Simulation summary

SrHN(001) surface in Cmcm, 13.6 Å slab
functional: HSE06 hybrid DFT
theoretical energy gap: 2.16 eV

Hf2SnS5Se in P3m1, P substituting for Se, 1 in 4
functional: mBEEF
remark: doubtful: it includes the strain energy of another functional's geometry
substitution energy E_sub: 2.49 eV